DFT results

- Fe2O3 (Cmc21), (100) surface: r2SCAN meta-GGA surface formation energy 0.97 J m-2 [measured: Fe2O3 (haematite, R-3c): mean surface energy 1.357 J/m² (surface free energy in vacuo)]
- Zr30Ag5In12Ga (I422), (112) surface: r2SCAN meta-GGA surface formation energy 1.61 J m-2
- Zn$_{6}$PdO$_{8}$ (Fm$\bar{3}$m), (210) slab: r2SCAN meta-GGA (remark: may be polar) surface formation energy 1.37 J m-2
- GeSi (R$\bar{3}$m), (11$\bar{2}$3) slab: r2SCAN meta-GGA surface formation energy 1.40 J m-2
- hafnium zirconate (HfZrO$_{4}$) (P2$_{1}$2$_{1}$2$_{1}$), (211) slab: r2SCAN meta-GGA surface formation energy 1.33 J m-2
- brannerite-type MgV2O6 (C2/m), (20-1) surface: r2SCAN+U+rVV10 surface formation energy 1.07 J m-2
- TlMo$_{3}$Se$_{3}$ (P6$_{3}$/m), (21$\bar{3}$0) slab: r2SCAN meta-GGA surface formation energy 0.18 J m-2
- tetragonal PdCs8I6 (P4/mmm), (102) face: r2SCAN+rVV10 surface formation energy 0.22 J m-2